DFT results

Formula & Space group & Functional & Remark & Formation energy [eV/atom] \\
\hline
ordered Cd$_{0.5}$Hg$_{0.5}$S$_{0.25}$Te$_{0.75}$ & P3m1, No. 156 & AM05 & doubtful: it includes the strain energy of another functional's geometry & -0.25 \\
Ca$_3$Ag$_2$Zn$_2$P$_4$ & P$\bar{3}$m1, No. 164 & PET-OMat-S (machine-learned potential) & - & -0.71 \\
MgAu$_2$AgAl$_2$ & P$\bar{3}$m1, No. 164 & PBEsol & - & -0.41 \\
YZrB4 & P6/mmm & r²SCAN+rVV10 & - & -0.89 \\
BaCdCu & P$\bar{6}$m2, No. 187 & r²SCAN+D3(BJ)-ATM & - & -0.11 \\
Mg$_4$SO$_3$ & Amm2, No. 38 & PBEsol & - & -2.21 \\
ordered ZrTa$_{0.5}$Nb$_{2.5}$Se$_6$ & P1, No. 1 & PBEsol & - & -0.88 \\
ordered CsK$_{0.5}$Rb$_{0.5}$Te & P$\bar{4}$m2, No. 115 & r²SCAN+rVV10 & - & -1.19 \\
Cr$_8$MgGa & P$\bar{1}$, No. 2 & PBEsol & - & 0.16 \\
Ge$_3$H$_{12}$GaN & R3m, No. 160 & PBEsol+D3(BJ) & doubtful: it includes the strain energy of another functional's geometry & 0.04 \\
Cu2CdGeS2Te2 & C2 & HSE06 & - & -0.40 \\
Be$_2$Cd$_2$HgS$_5$ & R3m, No. 160 & r2SCAN & - & -0.73 \\